DFT results

Q: What does DFT-r2SCAN give for KSrVO4 (Pnma, No. 62) (remark: elastically unstable)?
A: The ρ_calc is 3.72 g/cm3.

Task: estimate the r2SCAN+U result for SrGd2Co2O7 (P2_1, No. 4).
Answer: electron DOS effective mass 6.9 m₀, N_C (300 K) 4.5e+20 cm^-3, energy separation to the next conduction band of the same spin 0.08 eV, effective mass of holes 0.35 m₀, DOS effective mass m*_DOS (holes) 0.73 m₀ and effective density of states at the valence band edge at 300 K 1.6e+19 cm^-3

Task: estimate the DFT-r2SCAN result for Tb3Cu3Sb4 (I-43d, No. 220).
Answer: bulk modulus B 84 GPa

Task: estimate the DFT-r2SCAN result for LaRhAg (Cmcm, No. 63).
Answer: ε_2 at 0.5 eV excluding the intraband (Drude) term 45, ε_2 at 0.75 eV excluding the intraband (Drude) term 40, ε_2 at 1 eV excluding the intraband (Drude) term 35, ε_2 at 1.25 eV excluding the intraband (Drude) term 31, ε_2 at 1.5 eV excluding the intraband (Drude) term 24 and ε_2 at 2 eV excluding the intraband (Drude) term 18